formula  symmetry  case  theory  mean atomic volume [Å^3/atom]
ZrLaN2  R-3m, no. 166  +1.5% biaxial strain in the (0001) plane  GGA-PBEsol  15
Al5Ag6Ti  Cmmm, no. 65  +1.5% biaxial strain in the (001) plane  EAM (force field)  17